| Compound | Space group | Theory | Remark | Calculated VBM–CBM gap [eV] |
|---|---|---|---|---|
| Mn$_{3}$Pt$_{4}$Cu | P4/mmm | HSE03 | not the ground state; doubtful: it relaxed to a cell whose proportions differ from the given one's by over 8% | 0.00 |
| BaFe$_{2}$Si | P6$_{3}$/mmc | HISS | doubtful: the cell isn't fully relaxed | 0.00 |
| MgMnF$_{6}$ | P312 | GW (G₀W₀@r2SCAN) | - | 6.34 |
| C$_{4}$H$_{11}$NO$_{2}$S | Pmn2$_{1}$ | DSH | - | 10.23 |